Simulation summary

| Compound | Space group | System | Method | WF [eV] |
|---|---|---|---|---|
| PdNiZnIn | F4̄3m | (110) facet, 4.3-Å-thick slab | DFT (LDA) | 4.6 |
| NbMo | P4/nmm | (100) surface, 9.0 Å film | DFT-HSE06 | 4.5 |